formula; case; theory; remark; result
β-Si3N4(0001) termination carrying 6.0 NH2 + 6.0 NH per nm²; "N atom (in C4H12N2Sb; bonded to 2 C and Sb; one of 2 alike) of the adsorbed product of the step N-H* + Sb(NMe2)3 → N-Sb(NMe2)2* + HNMe2, coverage 0.67 per nm²"; HSE06 ΔSCF on r2SCAN+rVV10 geometries; "its lab check passed, but had no case like this; the product may have lower forms; less sure, as electrons probably drifted into a level that the hole pulls down"; "core-level N 1s binding energy (from the vacuum level of the adsorbate-free surface, calibrated to one measured line) 402.25 eV; core-level N 1s binding-energy shift (relative to the substrate's own line) 1.81 eV"
α-cristobalite SiO2(101) with 4.9 single silanols per nm²; "N atom (in C5H15N2O3Sn; bonded to 2 C and Sn; accepting an H bond from O; one of 2 alike) of the adsorbed product of the step O-SnMe(NMe2)2* + O3 → O-Sn(NMe2)2(OOOMe)* (earlier: SnMe(NMe2)3 binds at O-H and loses NMe2 as HNMe2), coverage 0.61 per nm²"; HSE06 ΔSCF on r2SCAN+rVV10 geometries; "its lab check passed, but had no case like this; the product may have lower forms"; core-level N 1s binding energy (from the vacuum level of the adsorbate-free surface, calibrated to one measured line) 404.68 eV